DFT results

gas-phase dissociative ionization e⁻ + GaH2(NEtMe) → GaH(NEtMe) + H⁺ + 2 e⁻ by B2GP-PLYP-D3(BJ)//ωB97X-D3(BJ) (remark: not checked against measurements) => minimum energy thermochemically required for the reaction at 0 K 16.99 eV
dissociative electron capture by gaseous SiClBr2I to give SiClBr2⁻ and atomic iodine by CCSD(T)//ωB97X-D3(BJ) (remark: not checked against measurements) => minimum energy thermochemically required for the reaction at 0 K -0.10 eV